Simulation summary

PBEsol on HSE06 geometries predicts that an O vacancy with added N (charge 0; spin moment 1 μB; 2.2 Å into the amorphous InGaZn4O7 from the interface; nearest its centre are N at 0.0 Å, Zn at 1.9 Å and Zn at 1.9 Å) in a stack of amorphous Al₂O₃/amorphous InGaZn₄O₇ heterostructure (remark: atoms' shifts narrowly missed their lab check; one small model of the interface) has an initial-state O 1s binding-energy shift caused by the defect (one atom 3.1 Å from the defect's centre) of 0.17 eV, an initial-state O 1s binding-energy shift caused by the defect (mean over 2 atoms 3.2 Å from the defect's centre) of -0.07 eV, an initial-state O 1s binding-energy shift caused by the defect (one atom 3.3 Å from the defect's centre) of -0.03 eV, an initial-state O 1s binding-energy shift caused by the defect (mean over 4 atoms 3.5 Å from the defect's centre, the lower in value of 2 sorts there) of -0.04 eV, an initial-state O 1s binding-energy shift caused by the defect (one atom 3.5 Å from the defect's centre, the higher in value of 2 sorts there) of 0.07 eV and an initial-state Al 2p binding-energy shift caused by the defect (one atom 3.6 Å from the defect's centre) of 0.07 eV.

PBEsol on HSE06 geometries gives a Ga dangling bond (backed by three N) with Ge in place of the Ga (charge +1; spin moment 1 μB; 0.7 Å into the GaN from the interface at the Ga face (0001) of GaN; nearest its centre are Ge at 0.0 Å, N at 1.9 Å and N at 1.9 Å) in a stack of SiO₂/GaN system (polar GaN orientations) (remark: atoms' shifts narrowly missed their lab check; one small model of the interface) an initial-state O 1s binding-energy shift caused by the defect (one atom 3.2 Å from the defect's centre) of 0.65 eV, an initial-state Ga 2p binding-energy shift caused by the defect (one atom 3.3 Å from the defect's centre) of 0.63 eV, an initial-state N 1s binding-energy shift caused by the defect (one atom 3.3 Å from the defect's centre) of 0.49 eV, an initial-state O 1s binding-energy shift caused by the defect (one atom 3.3 Å from the defect's centre) of 0.51 eV and an initial-state O 1s binding-energy shift caused by the defect (one atom 3.4 Å from the defect's centre) of 0.51 eV.

PBEsol on HSE06 geometries gives an O vacancy (charge +2; 3.4 Å into the monoclinic HfO2 from the interface; nearest its centre are O at 0.3 Å, Hf at 2.0 Å and Hf at 2.1 Å) in a stack of monoclinic HfO₂(001) slab supported on non-crystalline SiO₂ (remark: atoms' shifts narrowly missed their lab check; one small model of the interface; atoms move off their sites; the defect has rebonded away from its first site) an initial-state O 1s binding-energy shift caused by the defect (one atom 3.3 Å from the defect's centre, the higher in value of 2 sorts there) of 0.88 eV, an initial-state O 1s binding-energy shift caused by the defect (one atom 3.5 Å from the defect's centre) of 0.40 eV, an initial-state Hf 4f binding-energy shift caused by the defect (one atom 3.6 Å from the defect's centre, the lower in value of 2 sorts there) of 0.36 eV and an initial-state Hf 4f binding-energy shift caused by the defect (one atom 3.6 Å from the defect's centre, the higher in value of 2 sorts there) of 1.13 eV.

PBEsol on HSE06 geometries gives Fe on In's site with added H (charge +1; spin moment 5 μB; 3.8 Å into the bixbyite In2O3 from the interface; nearest its centre are Fe at 1.1 Å, H at 1.1 Å and O at 1.3 Å) in a stack of amorphous Al2O3 on bixbyite In2O3(001) (remark: atoms' shifts narrowly missed their lab check; one small model of the interface) an initial-state O 1s binding-energy shift caused by the defect (one atom 1.3 Å from the defect's centre) of 1.12 eV, an initial-state O 1s binding-energy shift caused by the defect (one atom 1.6 Å from the defect's centre) of 0.36 eV, an initial-state O 1s binding-energy shift caused by the defect (one atom 2.5 Å from the defect's centre) of 0.40 eV, an initial-state O 1s binding-energy shift caused by the defect (one atom 2.6 Å from the defect's centre, the lower in value of 2 sorts there) of 0.37 eV, an initial-state O 1s binding-energy shift caused by the defect (one atom 2.6 Å from the defect's centre, the higher in value of 2 sorts there) of 0.54 eV and an initial-state O 1s binding-energy shift caused by the defect (one atom 2.9 Å from the defect's centre) of 0.42 eV.